Calculated properties

triclinic Ca9Sn3Si4O16I8 (P1) by r2SCAN+rVV10 → magnetic moment per atom 0.00 μB per atom